Computed values

* In6GaTe4Se3 (Cm), sulfur incorporated on the selenium sublattice (site 3 of 3), 1 in 9: DFT-r2SCAN (remark: doubtful: it includes the strain energy of another functional's geometry) substitution energy 0.11 eV
* Sc3NiGa2Al3 (P31m), cadmium incorporated on the gallium sublattice, 1 in 6: BLYP (remark: doubtful: it includes the strain energy of another functional's geometry) substitution energy 1.09 eV
* In2GaP2Sb (I-4m2), zinc incorporated on the indium sublattice, 1 in 10: DFT (LDA) (remark: doubtful: it includes the strain energy of another functional's geometry) substitution energy 0.02 eV
* Ti3NbMoAl3 (P4mm), gallium incorporated on the aluminum sublattice (next to 4 Al, 4 Nb and 4 Ti), 1 in 12: vdW-DF-cx (remark: doubtful: it includes the strain energy of another functional's geometry) substitution energy -0.15 eV
* Cs2NaLi3As2 (Pm), potassium incorporated on the sodium sublattice, 1 in 4: SevenNet-0 (machine-learned potential) substitution energy 0.39 eV
* WRh3 (P63/mmc), indium incorporated on the rhodium sublattice, 1 in 18: DFT (LDA) (remark: doubtful: it includes the strain energy of another functional's geometry) substitution energy 1.35 eV
* LaPd5P (P4/mmm), arsenic incorporated on the phosphorus sublattice, 1 in 4: DFT-PBEsol substitution energy 0.45 eV
* KLaSiS4 (P21), strontium incorporated on the potassium sublattice, 1 in 4: r2SCAN+rVV10 (remark: doubtful: it includes the strain energy of another functional's geometry) substitution energy -0.06 eV
* Sc4PdNi3 (R-3m), gold incorporated on the palladium sublattice, 1 in 4: DFT-r2SCAN substitution energy 0.20 eV
* MgMnSn (P4/nmm), calcium incorporated on the magnesium sublattice, 1 in 8: GAM (remark: doubtful: it includes the strain energy of another functional's geometry) substitution energy -0.08 eV
* Sc3GaO6 (R-3), Ge substituting for Ga (site 1 of 2), 1 in 4: DFT (LDA) (remark: doubtful: it includes the strain energy of another functional's geometry) substitution energy 2.42 eV
* CaPdAu (C2/m), copper incorporated on the gold sublattice, 1 in 12: DFT-PBEsol substitution energy 0.62 eV
* Nb8Fe2PdSb4 (C2), titanium incorporated on the niobium sublattice, 1 in 16: optB88-vdW (remark: doubtful: it includes the strain energy of another functional's geometry) substitution energy -0.55 eV
* La3Ir7Pd2 (C2/m), platinum incorporated on the iridium sublattice (6-fold site), 1 in 21: r2SCAN+D3(BJ)+SOC (remark: doubtful: it includes the strain energy of another functional's geometry) substitution energy -0.68 eV
* ordered Mo0.5W0.5O3 (P4mm), tantalum incorporated on the tungsten sublattice, 1 in 4: WC (remark: doubtful: it includes the strain energy of another functional's geometry) substitution energy -0.36 eV
* KNaTa2O6 (Fm-3m), lead incorporated on the sodium sublattice, 1 in 4: rSCAN (remark: doubtful: it includes the strain energy of another functional's geometry) substitution energy 2.34 eV
* Mg2CdZnTe4 (Amm2), copper incorporated on the cadmium sublattice, 1 in 4: DFT-r2SCAN substitution energy 1.64 eV
* Nb6MoRu (I4/mmm), iridium incorporated on the ruthenium sublattice, 1 in 4: OFR2 (remark: doubtful: it includes the strain energy of another functional's geometry) substitution energy -0.59 eV
* Mg2Ir2Si (C2/m), Au substituting for Ir, 1 in 12: DFT-HSE06 substitution energy 1.69 eV
* Ca6AuZn5 (C2/m), aluminum incorporated on the zinc sublattice (next to 8 Ca), 1 in 15: DFT-PBEsol substitution energy -0.01 eV
* Ge5Si (P31m), carbon incorporated on the silicon sublattice, 1 in 6: r2SCAN+D3(BJ)+SOC (remark: doubtful: it includes the strain energy of another functional's geometry) substitution energy 1.89 eV
* Al7P6As (Imm2), tin incorporated on the aluminum sublattice (site 1 of 4), 1 in 14: DFT-PBEsol substitution energy 1.83 eV
* Ti2InN (R-3m), gallium incorporated on the indium sublattice, 1 in 7: DFT-PBEsol substitution energy -0.34 eV
* Ag2Sn3Se8 (C2/m), aluminum incorporated on the tin sublattice (site 2 of 2), 1 in 6: PET-OMAD-S (machine-learned potential) substitution energy -0.87 eV
* Ga3AlAsSb3 (P1), tellurium incorporated on the antimony sublattice (site 2 of 3), 1 in 12: DFT-PBEsol (remark: doubtful) substitution energy 0.15 eV
* Hf3InN (Cmcm), silicon incorporated on the indium sublattice, 1 in 6: DFT-r2SCAN substitution energy -0.89 eV
* monoclinic hafnium oxide (P21/c), cerium incorporated on the hafnium sublattice, 1 in 8: DFT-HSE06 (remark: doubtful: two programs disagree under PBEsol) substitution energy 0.57 eV
* SrLa2S2F4 (I4/mmm), barium incorporated on the lanthanum sublattice, 1 in 10: DFT-PBEsol substitution energy 2.42 eV
* InBiO4 (P2/c), gallium incorporated on the indium sublattice, 1 in 4: DFT-HSE06 (remark: doubtful: it includes the strain energy of another functional's geometry) substitution energy -0.19 eV
* Rb2PdI2Br4 (I4/mmm), selenium incorporated on the bromine sublattice, 1 in 16: DFT-PBEsol (remark: doubtful) substitution energy 1.11 eV
* BaPd4B (Pnma), platinum incorporated on the palladium sublattice (11-fold site), 1 in 16: DFT-PBEsol substitution energy -0.17 eV
* Ir2Zn2Ga (P4/mbm), tin incorporated on the zinc sublattice, 1 in 12: DFT-r2SCAN substitution energy 0.59 eV